Computed values

Crystal & Space group & Case & Theory & Remark & Result \\
\hline
Ba₂Sr₂Zn & I4/mmm, no. 139 & (101) surface plane, 12.1 Å slab & SOGGA & doubtful: it includes the strain energy of another functional's geometry & E_surf 0.55 J/m2 \\
RuCuZn₂ & - & (110)-cut slab, thickness ≈ 8 Å & AM05 & - & near-Fermi-level density of states (DOS, window half-width ≈ 0.2 eV) 0.499 states/eV per atom \\
PdAu & Pmma, no. 51 & (100) surface plane, 7.0 Å slab & DFT-PBEsol & - & calculated E_g 0.00 eV \\
LiNbO2 & P63/mmc & Ir substituting for Li, 12.5% Ir & r²SCAN+SOC & - & M_tot per cell 1.925 Bohr magnetons; max. atomic spin moment m_s 1.540 Bohr magnetons; maximum absolute local orbital moment 0.389 Bohr magnetons \\
Cs₃FeBr₅ & I4/mcm, no. 140 & - & PBEsol+DMFT & - & max. long-lived d moment (PM state) 3.863 Bohr magnetons; instantaneous d-shell moment (maximum over sites) 3.882 Bohr magnetons \\
GeSbTe₃ & C2/m, no. 12 & - & DFT-PBEsol & - & volume per atom 28.9 Å³/atom \\
YMn₆Ge₆ & P6/mmm, no. 191 & (101̄1) surface plane, 7.7 Å slab & DFT (r2SCAN) & - & net magnetic moment μ 1.57 Bohr magnetons per atom \\
ScBi₃O₆ & P2₁/c, no. 14 & lead dopant on a bismuth site (6-fold site), sublattice concentration 1/12 & DFT (r2SCAN) & - & M_tot per cell 1 Bohr magnetons; max. atomic spin moment m_s 0.187 Bohr magnetons \\